* Y₃Ir₂In₃ [P6̄2m]: r2SCAN meta-GGA E_f -0.74 eV per atom
* Ca₃ErPd₄ [P4/mmm]: r2SCAN meta-GGA mass per unit volume 6.93 g/cm3, energy above the convex hull of competing phases 2 meV atom⁻¹, DOS(EF) 0.35 per eV per atom
* ThAsTe [P4/nmm]: r2SCAN meta-GGA mean atomic volume 27.7 Å3/atom
* CdSbP [R3m]: rev-vdW-DF2 total magnetic moment per atom 0.00 μ_B/atom
* Hf2CoIn [Fm-3m]: r2SCAN meta-GGA largest local moment 1.88 μ_B, μ0M 0.00 T, magnitude of the spin polarisation of the Fermi-level density of states 0.00 %, energy advantage of parallel spin alignment over the best alternative arrangement -889 meV per magnetic atom
* RbCu₂TaSe₄ [Ama2]: r²SCAN+rVV10 total magnetic moment per atom 0.00 μ_B/atom
* Bi₃SbTe₆ [P2₁/m]: HSE06 hybrid DFT E_f -0.19 eV per atom
* Hf3Se2 [I4/mmm]: r²SCAN+rVV10 maximum plasma frequency over all directions 4.29 eV
* Ba3MgNb2O9 [P-3m1]: r2SCAN meta-GGA r2SCAN phonon thermal conductivity κph in the direction of best heat conduction at 300 K 5.27 W/m-K
* Zn4SeS3 [Pmn21]: r²SCAN's bands fitted to HSE06's (with spin-orbit coupling) electronic band gap used (HSE06 hybrid functional, spin-orbit effects included) 3.16 eV
* Ti₃ON [R3c]: r2SCAN meta-GGA avg. imaginary dielectric constant from band-to-band transitions (800–2500 nm) 33.2, volume-normalized absorption cross-section of a small spherical particle in water, averaged over λ = 700–1350 nm 5.0 μm² per μm³, volume-normalized absorption cross-section of a small spherical particle in water, averaged over λ = 400–700 nm 13.9 μm² per μm³
* MgBeSi2Sb4 [I-4]: perturbation theory (r²SCAN) ε∞ (AMSET input) 12.1
* Al₂CS [P3̄m1]: optB86b-vdW E_f -0.66 eV per atom
* (CH3NH3)2HgCl4 [Cmce]: HSE06+D3 total magnetic moment per atom 0.00 μ_B/atom
* La₂C [R3̄m]: r2SCAN meta-GGA mass per unit volume 5.69 g/cm3, energy above the convex hull of competing phases -34 meV atom⁻¹, cohesive energy of the solid 5.38 eV per atom, DOS(EF) 0.61 per eV per atom
* LiAlSi2O6 [C2/c]: r2SCAN meta-GGA bulk modulus 147 GPa [experimental value: bulk modulus = 117 GPa (spodumene, Reuss average from single-crystal elastic constants)]
* CuZn₂GaTe₄ [I4̄2m]: HSE06 hybrid DFT κph at 300 K along the most thermally conductive direction, from the BTE at the HSE06 level 10.90 W/m-K
* C₂H₅N₃S₂ [P2₁/c]: r²SCAN+rVV10 total magnetic moment per atom 0.00 μ_B/atom
* Ti₂PbC [P6₃/mmc], (0001) slab: r2SCAN meta-GGA specific surface energy 1.36 J m⁻²
* MgZnO₂ [Pna2₁], temperature: 300: r2SCAN meta-GGA r2SCAN BTE lattice thermal conductivity along c at 300 K 26.99 W/m-K
* Gd₃SbO₇ [Cmcm], temperature: 300, mass of: Gd, mass: 88.9: Boltzmann equation in r²SCAN, with Gd's mass set to 88.9 (remark: without scattering by spins) Tr(κph)/3 at T = 300 K from the phonon Boltzmann equation at the r2SCAN level, with one atomic species assigned a different mass 2.58 W/m-K, maximum directional κL at 300 K from the r2SCAN phonon Boltzmann transport equation with one element's mass modified 3.50 W/m-K, smallest principal component of the lattice thermal conductivity tensor at 300 K from the Boltzmann transport equation with r²SCAN and a modified mass for one element 2.00 W/m-K, κL,max/κL,min at 300 K (r²SCAN, BTE, mass of one element modified) 1.76, mean phonon thermal conductivity of the isotopically pure crystal at 300 K from the Boltzmann transport equation in r2SCAN, with the mass of one element altered 2.58 W/m-K, a-axis lattice thermal conductivity κ_lat at 300 K with mass substitution on one element (r2SCAN, phonon BTE) 2.00 W/m-K
* La2MgSnO6 [P21/c]: r2SCAN meta-GGA largest principal value of the r2SCAN BTE lattice thermal conductivity tensor at 300 K 5.00 W/m-K
* Pb₂B₂O₅ [P1]: HSE06 hybrid DFT E_f -1.93 eV per atom
* Sm₂MgPtO₆ [P2₁/c], (101̄) slab: r2SCAN meta-GGA specific surface energy 1.80 J m⁻²